Simulation summary

r2SCAN meta-GGA run on Hf2Pt2AlSb [#43], neutral antimony on the aluminum site (Sb_Al), 24-atom cell finished: avg. 1NN radial relaxation around the defect (+ outward, − inward) = 0.076 Å, maximum change in position of a host atom = 0.078 Å
r2SCAN+rVV10 run on ordered W0.75Mo0.25S1.5Se0.5 [#187], neutral selenium on the sulfur site (Se_S) (site 3 of 3), 36-atom cell finished: avg. 1NN radial relaxation around the defect (+ outward, − inward) = 0.041 Å, maximum change in position of a host atom = 0.048 Å
r2SCAN meta-GGA run on Ti5Ta2Pd [#42], neutral missing tantalum atom (v_Ta), 32-atom cell finished: avg. 1NN radial relaxation around the defect (+ outward, − inward) = -0.025 Å, maximum change in position of a host atom = 0.346 Å
r2SCAN meta-GGA run on ordered Ga0.5Al0.5As0.25Sb0.75 [#1], neutral missing aluminum atom (v_Al) (next to 2 As and 2 Sb), 32-atom cell finished: avg. 1NN radial relaxation around the defect (+ outward, − inward) = -0.173 Å, maximum change in position of a host atom = 0.322 Å
r2SCAN meta-GGA run on La8Si5As [I-4], neutral Si vacancy (site 1 of 2), 28-atom cell finished: avg. 1NN radial relaxation around the defect (+ outward, − inward) = 0.075 Å, maximum change in position of a host atom = 0.136 Å
r2SCAN meta-GGA run on NaTi2O4 [#227], neutral missing titanium atom (v_Ti), 28-atom cell finished: avg. 1NN radial relaxation around the defect (+ outward, − inward) = 0.260 Å, maximum change in position of a host atom = 0.411 Å
r2SCAN meta-GGA run on MgSc2Hf [#166], neutral missing hafnium atom (v_Hf), 36-atom cell finished: avg. 1NN radial relaxation around the defect (+ outward, − inward) = 0.045 Å, maximum change in position of a host atom = 0.114 Å
DFT (PBEsol) run on CrRhPt14 [#123], neutral missing platinum atom (v_Pt) (site 2 of 5), 32-atom cell finished: avg. 1NN radial relaxation around the defect (+ outward, − inward) = -0.053 Å, maximum change in position of a host atom = 0.067 Å
r2SCAN meta-GGA run on ordered Cd0.75Zn0.25S0.75Te0.25 [#1], neutral missing tellurium atom (v_Te) (next to 2 Cd and 2 Zn), 32-atom cell finished: avg. 1NN radial relaxation around the defect (+ outward, − inward) = -0.127 Å, maximum change in position of a host atom = 0.853 Å
r2SCAN meta-GGA run on InGa6P3As4 [#1], neutral missing gallium atom (v_Ga) (site 6 of 6), 28-atom cell finished: avg. 1NN radial relaxation around the defect (+ outward, − inward) = -0.145 Å, maximum change in position of a host atom = 0.286 Å
r2SCAN meta-GGA run on ScAgZrSe4 [#74], neutral missing scandium atom (v_Sc), 28-atom cell finished: avg. 1NN radial relaxation around the defect (+ outward, − inward) = 0.045 Å, maximum change in position of a host atom = 0.158 Å
r2SCAN meta-GGA run on In7As2Sb5 [C2/m], neutral In vacancy (site 1 of 4), 42-atom cell finished: avg. 1NN radial relaxation around the defect (+ outward, − inward) = -0.468 Å, maximum change in position of a host atom = 0.938 Å
r2SCAN meta-GGA run on Y8Ge3PS4 [#166], neutral sulfur on the germanium site (S_Ge), 32-atom cell finished: avg. 1NN radial relaxation around the defect (+ outward, − inward) = 0.013 Å, maximum change in position of a host atom = 0.040 Å
r2SCAN meta-GGA run on Ga3N2P [#119], neutral missing gallium atom (v_Ga) (next to 2 N and 2 P), 30-atom cell finished: avg. 1NN radial relaxation around the defect (+ outward, − inward) = -0.155 Å, maximum change in position of a host atom = 0.598 Å
HSE06 hybrid DFT run on monazite-type PbSeO4, neutral missing lead atom (v_Pb), 24-atom cell finished: avg. 1NN radial relaxation around the defect (+ outward, − inward) = 0.183 Å, maximum change in position of a host atom = 0.789 Å
HSE06 hybrid DFT run on RbAuCdS2 [#54], neutral missing sulfur atom (v_S), 40-atom cell finished: avg. 1NN radial relaxation around the defect (+ outward, − inward) = -0.241 Å, maximum change in position of a host atom = 0.469 Å
DFT (PBEsol) run on Mg3MoO6 [#146], neutral missing magnesium atom (v_Mg) (site 3 of 3), 70-atom cell finished: avg. 1NN radial relaxation around the defect (+ outward, − inward) = 0.111 Å, maximum change in position of a host atom = 0.289 Å
r2SCAN+D3(BJ) run on TaNb2WSe8 [#44], neutral missing selenium atom (v_Se) (site 2 of 4), 24-atom cell finished: avg. 1NN radial relaxation around the defect (+ outward, − inward) = 0.201 Å, maximum change in position of a host atom = 0.419 Å
HSE06+D3 run on ordered In0.125Ga0.5Al0.375Se [#156], neutral indium on the aluminum site (In_Al) (site 3 of 3), 64-atom cell finished: avg. 1NN radial relaxation around the defect (+ outward, − inward) = 0.135 Å, maximum change in position of a host atom = 0.276 Å
r2SCAN meta-GGA run on MnFe2ZnN [#123], neutral manganese on the zinc site (Mn_Zn), 30-atom cell finished: avg. 1NN radial relaxation around the defect (+ outward, − inward) = 0.005 Å, maximum change in position of a host atom = 0.053 Å
r2SCAN meta-GGA run on YGa2Sb [#123], neutral yttrium on the antimony site (Y_Sb), 32-atom cell finished: avg. 1NN radial relaxation around the defect (+ outward, − inward) = -0.004 Å, maximum change in position of a host atom = 0.196 Å
DFT (PBEsol) run on Ga6AlAs4Sb3 [Cm], neutral Ga vacancy (site 6 of 6), 42-atom cell finished: avg. 1NN radial relaxation around the defect (+ outward, − inward) = -0.296 Å, maximum change in position of a host atom = 0.711 Å
r2SCAN meta-GGA run on SrYAgSe3 [#11], neutral missing strontium atom (v_Sr), 24-atom cell finished: avg. 1NN radial relaxation around the defect (+ outward, − inward) = 0.000 Å, maximum change in position of a host atom = 0.284 Å
r2SCAN meta-GGA run on KAcCl4 [P4/mmm], neutral K-on-Ac antisite, 24-atom cell finished: avg. 1NN radial relaxation around the defect (+ outward, − inward) = 0.167 Å, maximum change in position of a host atom = 0.168 Å